At the HSE06 on r2SCAN geometries level, an O atom (bonded to 3 Ga and 1 Zn; 3.05 Å from the defect) at an O vacancy (charge 0; the missing O was bonded to 2 Ga and 1 Zn; nearest metals Ga at 1.4 Å, Ga at 1.5 Å, Zn at 2.1 Å, Zn at 3.1 Å and Ga at 3.1 Å) in amorphous Ga-Zn-O with Ga:Zn = 2:1 (remark: such values missed their lab check; a learned potential made the glass) shows a quadrupole coupling C_Q of ¹⁷O of -3.18 MHz.